| Formula | Space group | Case | Method | Remark | Frequency below which phonons carry 50% of the heat [THz] | Phonon mean free path at 50% cumulative thermal conductivity [nm] |
|---|---|---|---|---|---|---|
| monoclinic HfO2 | P21/c | Ni_Hf, defect charge -2, spin moment 2 μB, concentration 1·10²⁰ cm⁻³, RTA solution at T = 300 K, neglecting scattering by free electrons and holes | PBEsol (partly with r2SCAN force constants) + T-matrix and Boltzmann transport | the same calculation in r2SCAN missed its lab check on dopants that give free carriers; the defect's scattering is probably a little low; leaves out scattering by the defect's spin or reorientation; the host's anharmonic force constants fit less well than usual | 2.1 | 36 |
| zinc-blende GeSi | F-43m | interstitial N, ordered model, charge +1, no free-carrier scattering, 1e20 defects/cm³, 300 K, relaxation-time approximation | HSE06 (partly with r2SCAN force constants) + T-matrix and Boltzmann transport | the same calculation in r2SCAN missed its lab check on dopants that give free carriers; rough, as its electronic state depends on the k-points; the real, disordered material conducts heat much less well | 1.4 | 240 |
| InP | - | C_In, RTA at 300 K, 1×10²⁰ cm⁻³ defects in the -1 charge state, C displaced from the lattice site on relaxation, without phonon–carrier scattering | PBEsol (partly with r2SCAN force constants) + T-matrix and Boltzmann transport | the same calculation in r2SCAN missed its lab check on dopants that give free carriers; the defect's scattering is probably a little low; rough, as its electronic state depends on the k-points; the force constants are rough | 0.84 | 600 |
| corundum-type Ga2O3 | - | Mn_Ga, defect charge +1, spin moment 3 μB, concentration 1·10²⁰ cm⁻³, RTA solution at T = 300 K, neglecting scattering by free electrons and holes | r2SCAN + T-matrix and Boltzmann transport | this method missed its lab check on dopants that give free carriers; the defect's scattering is probably a little low; leaves out scattering by the defect's spin or reorientation | 2.6 | 68 |
| ZnTe | - | Ga_Zn, q = +1, defect density 1×10²⁰ cm⁻³, RTA at 300 K, without phonon-carrier scattering | HSE06 (partly with r2SCAN force constants) + T-matrix and Boltzmann transport | the same calculation in r2SCAN missed its lab check on dopants that give free carriers; the defect's scattering is probably a little low | 0.96 | 420 |
| AlN | - | Mg_i, 1e20 neutral defects per cm³ at 300 K, in the relaxation time approximation | HSE06 (partly with r2SCAN force constants) + T-matrix and Boltzmann transport | the same calculation in r2SCAN missed its lab check | 2.6 | 890 |
| β-Si3N4 | - | As_N, 6h site of nitrogen, -2 charge state, off-site relaxed As, no scattering by free carriers, 1·10²⁰ defects per cm³, 300 K, relaxation-time approx. | PBEsol (partly with r2SCAN force constants) + T-matrix and Boltzmann transport | the same calculation in r2SCAN missed its lab check on dopants that give free carriers; the defect's scattering is probably a little low; may not be converged in the phonon mesh; this method makes the pure crystal's conductivity far too high | 2.5 | 270 |
| AlSb | - | Na_Al, q = -2, defect density 1×10²⁰ cm⁻³, RTA at 300 K, without phonon-carrier scattering | r2SCAN + T-matrix and Boltzmann transport | this method missed its lab check on dopants that give free carriers; the defect's scattering is probably a little low | 1.4 | 130 |
| tetragonal rutile SnO2 | - | As_O, defect charge +3, off-center As resembling an interstitial next to a vacancy, scattering by free carriers excluded, 1e20 defects per cm³, at 300 K within the RTA | HSE06 (partly with r2SCAN force constants) + T-matrix and Boltzmann transport | the same calculation in r2SCAN missed its lab check on dopants that give free carriers; the defect's scattering is probably a little low | 2.3 | 34 |
| GaSb | - | H_i, q = +1, defect density 1×10²⁰ cm⁻³, RTA at 300 K, without phonon-carrier scattering | r2SCAN + T-matrix and Boltzmann transport | this method missed its lab check on dopants that give free carriers; the defect's scattering is probably a little low; rough, as an atom is too loosely held to be harmonic | 1.1 | 540 |
| InAs | - | Pb_In, q = +1, defect density 1×10²⁰ cm⁻³, RTA at 300 K, without phonon-carrier scattering | HSE06 (partly with r2SCAN force constants) + T-matrix and Boltzmann transport | the same calculation in r2SCAN missed its lab check on dopants that give free carriers; the defect's scattering is probably a little low | 1.0 | 420 |
| cubic diamond (C) | - | I_C, net charge +2, 1 unpaired e⁻, 1E20 defects/cc, temperature 300 K, relaxation-time approx., free-carrier scattering omitted | HSE06 (partly with r2SCAN force constants) + T-matrix and Boltzmann transport | the same calculation in r2SCAN missed its lab check on dopants that give free carriers; leaves out scattering by the defect's spin or reorientation; from a small supercell, whose images affect the defect strongly | 13 | 81 |
| bixbyite In2O3 | Ia-3 | Na on In's site, C2-symmetric In site, charge -2, no free-carrier scattering, 1e20 defects/cm³, 300 K, relaxation-time approximation | r2SCAN + T-matrix and Boltzmann transport | this method missed its lab check on dopants that give free carriers; the defect's scattering is probably a little low; the change in the bonds probably reaches beyond the atoms calculated | 1.5 | 120 |
| ZnInGaO4 | R3m | Ir_Zn, ordered model, q = +3, n_def = 1×10²⁰ cm⁻³, T = 300 K, BTE-RTA without phonon-carrier scattering | PBEsol (partly with r2SCAN force constants) + T-matrix and Boltzmann transport | the same calculation in r2SCAN missed its lab check on dopants that give free carriers; the defect's scattering is probably a little low; the real, disordered material conducts heat much less well | 1.2 | 280 |
| rutile GeO2 | - | C_O, net charge -1, 1 unpaired e⁻, 1E20 defects/cc, temperature 300 K, relaxation-time approx., free-carrier scattering omitted | r2SCAN + T-matrix and Boltzmann transport | this method missed its lab check on dopants that give free carriers; the defect's scattering is probably a little low; leaves out scattering by the defect's spin or reorientation | 3.9 | 75 |